## TaCoSi (Pnma, #62)
r2SCAN+rVV10 results
bulk modulus: 258 GPa

## CdGeN2 (Pna21)
Meep, on r2SCAN with the gap of HSE06 results
metalens zone efficiency at 633 nm: 55.9 %

## Nb₅Ga₃ (I4/mcm, #140), (112)-oriented surface
DFT-r2SCAN results
surface energy σ: 2.3 J m⁻²

## Mg2ZnO3 (P-3m1)
harmonic phonons in HSE06 (as a correction to r2SCAN's) results
average phonon frequency (HSE06): 356.6 cm-1
zero-point vibrational energy calculated with HSE06: 66.3 meV atom⁻¹
wavenumber of the softest cell-doubling phonon with the HSE06 hybrid functional (negative when imaginary): 86 cm-1
HSE06 phonon cutoff frequency ω_max: 692 cm-1